Simulation summary

Calculations on a silicon atom occupying a carbon lattice site (next to 2 Ti and 4 Zr) in ZrTi2C3 in I4/mmm, #139 (1 out of 15) with BEEF-vdW (remark: doubtful: it includes the strain energy of another functional's geometry) yield a substitution energy E_sub of 3.48 eV.
With PET-OMAD-S (machine-learned potential), we obtain for a sulfur atom occupying a boron lattice site (9-fold site) in Ti3B4 in C2/m, #12 (1 out of 20) a substitution energy E_sub of -0.11 eV.
With MACE-MPA-0 (machine-learned potential), we obtain for Ga substituting for Ti in B11 TiAu in P4/nmm (1 in 16) a substitution energy E_sub of 0.59 eV.
With HSE06 hybrid DFT, we obtain for As substituting for Se (next to 3 Cu and 1 Si) in Cu2SiSe3 in Imm2 (1 in 15) a substitution energy E_sub of 1.48 eV.
With r2SCAN meta-GGA, we obtain for a scandium atom occupying a tantalum lattice site in TaCo2Cu in Fm-3m, #225 (1 out of 8) (remark: doubtful: it includes the strain energy of another functional's geometry) a substitution energy E_sub of 0.34 eV.
With r²SCAN+rVV10+SOC, we obtain for an iodine atom occupying a selenium lattice site (site 5 of 6) in TaW3S2Se6 in Pm, #6 (1 out of 12) (remark: doubtful: it includes the strain energy of another functional's geometry) a substitution energy E_sub of 1.50 eV.
With optB88-vdW, we obtain for a sodium atom occupying a titanium lattice site in L10 titanium aluminide (1 out of 16) (remark: doubtful: it includes the strain energy of another functional's geometry) a substitution energy E_sub of 1.97 eV.
Calculations on a silicon atom occupying an aluminum lattice site in TaFe2Al in P4/mmm, #123 (1 out of 8) with SOGGA (remark: doubtful: it includes the strain energy of another functional's geometry) yield a substitution energy E_sub of -0.43 eV.
Calculations on a silicon atom occupying an aluminum lattice site (site 2 of 3) in In2Ga3Al3P8 in Pm, #6 (1 out of 6) with r2SCAN meta-GGA yield a substitution energy E_sub of 2.15 eV.
Calculations on a lead atom occupying an indium lattice site (next to 2 As and 2 P) in In2Ga5P6As in P1, #1 (1 out of 4) with BLYP+D3(BJ) (remark: doubtful: it includes the strain energy of another functional's geometry) yield a substitution energy E_sub of 1.59 eV.
With GGA-PBEsol, we obtain for a cobalt atom occupying a copper lattice site in Cu3AsS4 in P-43m, #215 (1 out of 12) a substitution energy E_sub of 0.12 eV.
With optB86b-vdW, we obtain for a tungsten atom occupying a germanium lattice site in hafnium germanate in I41/a, #88 (1 out of 4) (remark: doubtful: it includes the strain energy of another functional's geometry) a substitution energy E_sub of 0.98 eV.
Calculations on a bismuth atom occupying a nickel lattice site in Cs2Ni3S4 in P63/mmc, #194 (1 out of 12) with r2SCAN meta-GGA yield a substitution energy E_sub of 2.42 eV.
With DFT-LDA, we obtain for a tellurium atom occupying an arsenic lattice site in B4PAsSb2 in Pmm2, #25 (1 out of 8) (remark: doubtful: it includes the strain energy of another functional's geometry) a substitution energy E_sub of 1.67 eV.
With GGA-PBEsol, we obtain for a vanadium atom occupying a titanium lattice site (3-fold site) in Ti2CoAl in Cm, #8 (1 out of 18) a substitution energy E_sub of 0.26 eV.
With GGA-PBEsol, we obtain for a lead atom occupying a rhodium lattice site in KRhTe2 in R-3m, #166 (1 out of 7) a substitution energy E_sub of 0.98 eV.
With GGA-PBEsol, we obtain for Sb substituting for Si (site 1 of 3) in Co2MoSi3 in R3m (1 in 12) a substitution energy E_sub of 1.79 eV.
With r²SCAN+SOC, we obtain for a tantalum atom occupying a hafnium lattice site in HfTiGe in P31m, #157 (1 out of 9) (remark: doubtful: it includes the strain energy of another functional's geometry) a substitution energy E_sub of 0.56 eV.
With optB88-vdW, we obtain for a barium atom occupying an yttrium lattice site in YNbNi2Sn2 in R3m, #160 (1 out of 4) a substitution energy E_sub of 2.46 eV.
With GGA-PBEsol, we obtain for an indium atom occupying a calcium lattice site (11-fold site) in Ca3SiO in Imma, #74 (1 out of 18) (remark: doubtful) a substitution energy E_sub of 2.07 eV.
With HSE06 hybrid DFT, we obtain for a tin atom occupying an aluminum lattice site in Sc3Zn8Al in R3m, #160 (1 out of 4) a substitution energy E_sub of 0.20 eV.
With LAK, we obtain for an iodine atom occupying a sulfur lattice site (site 2 of 3) in Mg2Cd2S3Se in P3m1, #156 (1 out of 12) (remark: doubtful: it includes the strain energy of another functional's geometry) a substitution energy E_sub of 2.57 eV.
With GGA-PBEsol, we obtain for a bismuth atom occupying an aluminum lattice site in Nb2AlC MAX phase (1 out of 8) a substitution energy E_sub of 1.29 eV.
Calculations on a nitrogen atom occupying a selenium lattice site (site 2 of 2) in Mo4SSe2Te5 in Cm, #8 (1 out of 4) with DFT-LDA (remark: doubtful: it includes the strain energy of another functional's geometry) yield a substitution energy E_sub of 0.78 eV.
Calculations on a lanthanum atom occupying a vanadium lattice site in B2 VRu (1 out of 16) with vdW-DF3-opt2 yield a substitution energy E_sub of 2.25 eV.
Calculations on Cu substituting for Ge in L12 Ni3Ge in Pm-3m (1 in 8) with r2SCAN meta-GGA yield a substitution energy E_sub of 1.43 eV.
With DFT-LDA, we obtain for a cadmium atom occupying an aluminum lattice site (site 1 of 2) in Sc4Al3N7 in C2/m, #12 (1 out of 9) (remark: doubtful: it includes the strain energy of another functional's geometry) a substitution energy E_sub of 5.52 eV.
With r2SCAN meta-GGA, we obtain for Hg substituting for Ga in CdGaNO in Pca21 (1 in 8) a substitution energy E_sub of 5.37 eV.
With HSE06 hybrid DFT, we obtain for a platinum atom occupying a silver lattice site in Au5Ag in P4/mmm, #123 (1 out of 4) a substitution energy E_sub of 0.07 eV.
Calculations on an aluminum atom occupying a germanium lattice site in BaRh3Ge2 in P6/mmm, #191 (1 out of 12) with HSE06 hybrid DFT yield a substitution energy E_sub of -0.04 eV.
With r2SCAN meta-GGA, we obtain for V substituting for Si in 3C-SiC in F-43m (1 in 27) a substitution energy E_sub of 2.18 eV.
Calculations on a tellurium atom occupying a selenium lattice site (site 1 of 4) in GeBi4Se7 in P-3m1, #164 (1 out of 21) with LAK (remark: doubtful: it includes the strain energy of another functional's geometry) yield a substitution energy E_sub of 0.66 eV.